We ran r²SCAN+rVV10 on the band of the Si-O stretch of O bonded to Mo and Si (mixed with the antisymmetric Mo-O stretch of O bonded to Mo and Si; one mode per cell) at the reacting site after the step O-H* + O-MoOCl3* → (O)2MoOCl2* + HCl (earlier: MoOCl4 binds at O-H and loses Cl as HCl) on amorphous SiO<sub>2</sub> surface model (OH coverage = 4.1 nm⁻²) (1.5 nm² surface cell) (remark: not checked against measurements; one small patch, and a learned potential made the glass; the product may have lower forms) and found that its I<sub>IR</sub> per cell (E ⊥ surface) is 2.5 km/mol.